Simulation summary

[a learned potential, Reuss's bound at 300 K, on a structure that the potential relaxed and DFT didn't] YGe [Pnma]: K_R (300 K, MLIP) = 72.5 GPa
[a learned potential, Reuss's bound at 300 K, on a structure that the potential relaxed and DFT didn't] CoSi₃P₄ [I-42m]: K_R (300 K, MLIP) = 110.7 GPa
[a learned potential, Reuss's bound at 300 K, on a structure that the potential relaxed and DFT didn't] LiCuGa [P-3m1]: K_R (300 K, MLIP) = 61.7 GPa
[a learned potential, Reuss's bound at 300 K, on a structure that the potential relaxed and DFT didn't] LiAuTe [F-43m]: K_R (300 K, MLIP) = 60.5 GPa